Formula	Symmetry	Case	Method	Remark	Result	measured
EuSe2	P4/nmm	-	r²SCAN	-	N(E) within ~0.2 eV of EF 1.280 states/eV per atom; spin polarization P close to the Fermi level 88.23 %; max. atomic spin moment ms 6.272 Bohr magnetons	-
PdFe	Pm3̄m, cubic	-	r²SCAN	not the ground state	N(E) within ~0.2 eV of EF 1.054 states/eV per atom; Fermi-surface average of vF 3.336 10⁵ m/s; spin polarization P close to the Fermi level -76.43 %; max. atomic spin moment ms 3.303 Bohr magnetons	PdFe (CuAu (L1_0) type, ordered, P4/mmm): ordered moment = 2.9 μB (for Fe, extrapolated to 0 K, neutron diffraction and magnetization)
ordered NiGe₀.₅Si₀.₅	P2₁/m, monoclinic	+2% isotropic strain within the (001) plane	r²SCAN	-	N(E) within ~0.2 eV of EF 0.254 states/eV per atom; strain energy 8.660 meV/atom; mean in-plane stress σ∥ (positive = tensile) 5.392 GPa	-
PbBiTe3	P-31m	on the lattice of GeBiTe3	mTASK	-	N(E) within ~0.2 eV of EF 0.121 states/eV per atom	-
Zr₄AuCu	I422, tetragonal	-	OFR2	-	N(E) within ~0.2 eV of EF 1.302 states/eV per atom	-
Ti5Rh3	P4/mmm	-	MS-B86bl	-	N(E) within ~0.2 eV of EF 0.700 states/eV per atom	-
CrRh4	I4/m	-	rSCAN	-	N(E) within ~0.2 eV of EF 0.965 states/eV per atom; spin polarization P close to the Fermi level 24.20 %; max. atomic spin moment ms 2.910 Bohr magnetons	-
SiPd₂	I4/mmm, tetragonal	strained +1.12% in shear between [100] and [001]	WC	-	N(E) within ~0.2 eV of EF 0.354 states/eV per atom; strain energy 0.396 meV/atom; shearing stress 0.824 GPa	-
Fe₂CrCSn	P4/mmm, tetragonal	-	HSE	-	N(E) within ~0.2 eV of EF 0.261 states/eV per atom; spin polarization P close to the Fermi level 16.29 %; max. atomic spin moment ms 2.336 Bohr magnetons	-
MoCu₃	Pm3̄n, cubic	-	mBEEF	-	N(E) within ~0.2 eV of EF 0.279 states/eV per atom; spin polarization P close to the Fermi level 68.45 %; max. atomic spin moment ms 2.250 Bohr magnetons	-
CrCo	R3̄m, rhombohedral	-	GGA-PBEsol	-	N(E) within ~0.2 eV of EF 1.238 states/eV per atom; Fermi-surface average of vF 3.486 10⁵ m/s; ΔE (vs. P4/mmm phase) 116.9 meV/atom	-
Pd6Pt	C2/m	on the lattice of Rh6Pt	GGA-PBEsol	-	N(E) within ~0.2 eV of EF 1.897 states/eV per atom; modulus of rigidity (Hill average) 76.17 GPa; Young's modulus (Voigt–Reuss–Hill average) 210.7 GPa; isotropic Poisson ratio (VRH) 0.383; longitudinal acoustic velocity (polycrystalline average) 5.277 km/s; polycrystalline transverse sound velocity 2.299 km/s	-